Crystal & Space group & Case & Functional & Remark & Result & measured \\
\hline
Sr3Zn3BiAs2H3 & R3 & at 2.5 GPa & DFT (PBEsol) & without LO-TO splitting & top zone-centre optical mode 1258 1/cm & - \\
ordered Mg$_{0.75}$Zn$_{0.25}$O & Cmmm, No. 65 & +2% biaxial strain in the (001) plane & r2SCAN meta-GGA & - & length of lattice vector a 6.078 Å; unit cell dimension b 8.599 Å; lattice parameter c 2.956 Å; theoretical density 4.349 g cm⁻³; avg. NN distance r$_{NN}$ 2.114 Å; shortest O nearest-neighbour distance 2.098 Å & - \\
8H-SiC & P63mc & at 6 GPa & DFT (PBEsol) & - & static relative permittivity 10.4 & SiC (6H, P63mc) at ambient pressure: static permittivity 9.7 \\
La$_3$AuCu$_2$ & P4/mmm, No. 123 & - & HSE06 hybrid DFT & - & min. optical phonon freq. at Γ (imag. as negative) 41.66 1/cm & - \\
Rh3Sn & Pm-3m & on the lattice of Ni3Sn & DFT (PBEsol) & - & electron-phonon interaction constant lambda 0.277; electron mean free path (EMFP) at 300 K 8.582 nm & - \\
V$_2$GaC & R$\bar{3}$m, No. 166 & - & LAK & - & mean atomic volume 12.3 Å³ per atom & - \\
BaSrPtCl & P2$_1$/m, No. 11 & - & DFT (PBEsol) & - & mean density of states in a window of roughly ±0.2 eV centred on E$_F$ 0.384 states/eV per atom; shear modulus (VRH average) 14.72 GPa; E$_{VRH}$ 38.74 GPa; Poisson's ratio from the Hill-averaged bulk and shear moduli 0.316; isotropic aggregate V$_P$ 2.925 km s⁻¹; polycrystalline transverse sound velocity 1.516 km s⁻¹ & - \\
half-Heusler TiIrAs & F$\bar{4}$3m, No. 216 & - & DFT-LDA & - & theoretical minimum direct band gap 0.979 eV & - \\